Computed values

formula	system	theory	remark	result
interstitial O at the asymmetric 22° grain boundary (10 -9 -1 7)/(5 -11 6 7) in hcp Ru	site ranked 1 of 136 from the most stable by a learned potential, 0.84 solute atoms per nm²	PBEsol + Landauer transport	the same calculation in r2SCAN missed its lab check on pure metals' clean boundaries	ΔγGB (specific resistance change from the clean GB) 0.040 fΩ m²; resistance-area product 0.708 fΩ m²; mean electron reflectance with the (10 -9 -1 7) grain as the incident side 52.2 %; mean electron reflectance with the (5 -11 6 7) grain as the incident side 53.4 %; Landauer G/A 0.7460 ×10¹⁵ S/m²
interstitial C at the asymmetric 52.2° grain boundary (3 -4 0)/(2 -11 10) (Σ75) in fcc Ir	site ranked 2 of 160 from the most stable by a learned potential, 0.9 solute atoms per nm²	r²SCAN + Landauer transport	this method missed its lab check on pure metals' clean boundaries	ΔγGB (specific resistance change from the clean GB) 0.018 fΩ m²; resistance-area product 0.605 fΩ m²; mean electron reflectance with the (3 -4 0) grain as the incident side 55.4 %; mean electron reflectance with the (2 -11 10) grain as the incident side 54.7 %; Landauer G/A 0.9101 ×10¹⁵ S/m²
B at the Σ3 (111)[1-10] STGB in bcc W	interstitial solute, areal density 5.75 nm⁻²	PBEsol + Landauer transport	the same calculation in r2SCAN missed its lab check on pure metals' clean boundaries; may not be converged	ΔγGB (specific resistance change from the clean GB) 0.26 fΩ m²; resistance-area product 1.67 fΩ m²; mean electron reflectivity 60.8 %; Landauer G/A 0.3637 ×10¹⁵ S/m²
Cl at the Σ5 (310)[001] symmetric tilt grain boundary in fcc Cu	substituting for Cu, 2.47 solute atoms per nm²	r²SCAN + Landauer transport	this method missed its lab check on pure metals' clean boundaries	ΔγGB (specific resistance change from the clean GB) 0.382 fΩ m²; resistance-area product 0.536 fΩ m²; mean electron reflectivity 38.0 %; Landauer G/A 0.7096 ×10¹⁵ S/m²
fluorine as an impurity at the Σ = 11 (332) symmetrical tilt boundary about [1-10] in b.c.c. molybdenum	interstitial solute, areal density 4.3 nm⁻²	r²SCAN + Landauer transport	this method missed its lab check on pure metals' clean boundaries; may not be converged	ΔγGB (specific resistance change from the clean GB) 0.146 fΩ m²; resistance-area product 1.06 fΩ m²; mean electron reflectivity 56.1 %; Landauer G/A 0.5291 ×10¹⁵ S/m²
Co_Ni at the Σ5(310)[001] STGB in NiAl (CsCl structure)	GB solute coverage = 1.29 atoms nm⁻²	r²SCAN + Landauer transport	this method missed its lab check on pure metals' clean boundaries; the solute hardly binds there; the solute's site lies off the boundary plane; what a magnetic solute adds depends strongly on the functional; the functionals differ on the solute's moment; may not be converged	ΔγGB (specific resistance change from the clean GB) 0.102 fΩ m²; resistance-area product 0.677 fΩ m²; mean electron reflectivity 40.4 %; Landauer G/A 0.5965 ×10¹⁵ S/m²
interstitial C at the Σ3 (112)[1-10] symmetric tilt grain boundary in CsCl-type RuAl	GB solute coverage = 4.59 atoms nm⁻²	LAK + Landauer transport	the same calculation in r2SCAN missed its lab check on pure metals' clean boundaries	ΔγGB (specific resistance change from the clean GB) 1.35 fΩ m²; resistance-area product 2.04 fΩ m²; mean electron reflectivity 73.6 %; Landauer G/A 0.3601 ×10¹⁵ S/m²
Ni solutes at the symmetric Σ11 (113)[1-10] tilt boundary in fcc Rh	taking the place of rhodium atoms, 2.78 solute atoms per square nanometre	PBEsol + Landauer transport	the same calculation in r2SCAN missed its lab check on pure metals' clean boundaries; what a magnetic solute adds depends strongly on the functional; the functionals differ on the solute's moment; may not be converged; its magnetic state is unsure	ΔγGB (specific resistance change from the clean GB) 0.035 fΩ m²; resistance-area product 0.236 fΩ m²; mean electron reflectivity 35.6 %; Landauer G/A 1.509 ×10¹⁵ S/m²
C11b MoSi2 (112)[1-10] symmetric tilt GB with Ta on Mo sites	GB solute coverage = 1.22 atoms nm⁻²	PBEsol + Landauer transport	the same calculation in r2SCAN missed its lab check on pure metals' clean boundaries; may not be converged; sensitive to the cell, as the crystal has few channels	ΔγGB (specific resistance change from the clean GB) 4.8 fΩ m²; resistance-area product 18.5 fΩ m²; mean electron reflectivity 72.7 %; Landauer G/A 0.03938 ×10¹⁵ S/m²
Cl on the Ti sublattice at the (113) twin in C54 TiSi2	1.4 solute atoms per nm², with a the shortest axis and c the longest	LAK + Landauer transport	the same calculation in r2SCAN missed its lab check on pure metals' clean boundaries; may not be converged	ΔγGB (specific resistance change from the clean GB) 0.59 fΩ m²; resistance-area product 2.25 fΩ m²; mean electron reflectivity 57.7 %; Landauer G/A 0.2561 ×10¹⁵ S/m²
Σ5 (310)[001] symmetric tilt grain boundary of Cu3Au-type Al3Sc with substitutional P on Al sites	GB solute coverage = 0.95 atoms nm⁻²	PBEsol + Landauer transport	the same calculation in r2SCAN missed its lab check on pure metals' clean boundaries; may not be converged	ΔγGB (specific resistance change from the clean GB) 0.23 fΩ m²; resistance-area product 1.99 fΩ m²; mean electron reflectivity 53.6 %; Landauer G/A 0.2696 ×10¹⁵ S/m²
Ti substituting for Al at the (211) twin boundary in θ-CuAl2	2.71 solute atoms per nm²	LAK + Landauer transport	the same calculation in r2SCAN missed its lab check on pure metals' clean boundaries; may include another fault beside the boundary; the solute changed the boundary's structure; may not be converged	ΔγGB (specific resistance change from the clean GB) 0.198 fΩ m²; resistance-area product 1.15 fΩ m²; mean electron reflectivity 51.7 %; Landauer G/A 0.4510 ×10¹⁵ S/m²